We ran r²SCAN+rVV10 on antipolar Pbca-ZrO2 with 6.25% of the host cations replaced by cerium (in-plane cell vectors of the polar phase's (001) plane scaled by -1% biaxial strain, own orientation of lowest energy, one special quasi-random Zr30Ce2O64 cell) and found that its effective coordination number (ECN) of Ce is 6.8, its average bond distance of Ce to its bonded neighbors is 2.260 Å, its effective coordination number (ECN) of Zr is 6.8, its average bond distance of Zr to its bonded neighbors is 2.146 Å, its effective coordination number (ECN) of O is 3.4 and its average bond distance of O to its bonded neighbors is 2.149 Å. When polar orthorhombic (Pca21) Hf0.5Zr0.5O2 with Ce on 6.25% of the cation sites (in-plane cell vectors of the polar phase's (111) plane scaled by +1% biaxial strain, own orientation of lowest energy, one special quasi-random Hf15Zr15Ce2O64 cell) is calculated with r²SCAN+rVV10, the effective coordination number (ECN) of Ce is 6.7, the average bond distance of Ce to its bonded neighbors is 2.269 Å, the effective coordination number (ECN) of Hf is 6.7, the average bond distance of Hf to its bonded neighbors is 2.142 Å, the effective coordination number (ECN) of Zr is 6.7 and the average bond distance of Zr to its bonded neighbors is 2.153 Å. We ran r²SCAN+rVV10 on polar orthorhombic (Pca21) HfO2 with Ce on 6.25% of the cation sites (clamped to the polar phase's (111) plane at -2% biaxial strain, in its own lowest orientation, one quasi-random Hf30Ce2O64 cell) and found that its effective coordination number (ECN) of Ce is 6.7, its average bond distance of Ce to its bonded neighbors is 2.249 Å, its effective coordination number (ECN) of Hf is 6.8, its average bond distance of Hf to its bonded neighbors is 2.120 Å, its effective coordination number (ECN) of O is 3.4 and its average bond distance of O to its bonded neighbors is 2.124 Å. When polar orthorhombic (Pca21) ZrO2 with Ce on 12.5% of the cation sites, with the dopants clustered on neighbouring sites (stress-free, Zr28Ce4O64 cell) is calculated with r²SCAN+rVV10, the effective coordination number (ECN) of Ce is 6.8, the average bond distance of Ce to its bonded neighbors is 2.271 Å, the effective coordination number (ECN) of Zr is 6.7, the average bond distance of Zr to its bonded neighbors is 2.150 Å, the effective coordination number (ECN) of O is 3.4 and the average bond distance of O to its bonded neighbors is 2.161 Å.